Calculated properties

| Compound | System | Functional | Remark | Result |
|---|---|---|---|---|
| unsupported (101) nanosheet comprising 6 cationic layers of orthorhombic Pca21-Hf₀.₅Zr₀.₅O₂ | [001] polar axis, Hf and Zr on alternating atomic planes, coverage per 37 Å² of 1 OH⁻ (positive face) and 1 H⁺ (negative face) | r2SCAN on r2SCAN+rVV10 geometries | not checked against measurements; the bare film is only metastable | energy of reaction of the pristine film with H₂O, per charge pair formed on its faces (negative if exothermic) -2.769 eV |
| unsupported (101) nanosheet comprising 8 cationic layers of orthorhombic Pca21-HfO₂ | c as the polar axis, uptake of 3 H₂O per surface plus transfer of 1 H⁺ from the positive to the negative surface, cell area 36 Å² | r2SCAN+rVV10 | not checked against measurements; the bare film is only metastable | change in total energy per cell when the adsorbate-free film takes up H₂O (negative if stabilizing) -11.120 eV |
| unsupported (001) nanosheet comprising 6 cationic layers of orthorhombic Pca21-ZrO₂ | bulk polarization along c, both surfaces with 1 NH₃ adsorbed apiece per 27 Å² cell, surface polarity assigned as cleaved | one-shot HSE06 on r2SCAN+rVV10 orbitals and geometries | not checked against measurements; the film left that phase as it relaxed, and what it became depends on the search; rough, as the bare film leaves this phase | total-energy change on adsorption per NH₃ added to the pristine slab (negative if stabilizing) -0.847 eV |
| free-standing Al₂O₃(001) (θ parent phase, C2/m, thickness of 6 cation layers) | indexing cell 11.8 × 2.9 × 5.6 Å, surface cell 2×1, H₂O coverage per face: 5 per 34 Å² | PBEsol on r2SCAN+rVV10 geometries | the same calculation in r2SCAN+rVV10 missed its lab check | total-energy change on adsorption per H₂O added to the pristine slab (negative if stabilizing) -1.345 eV |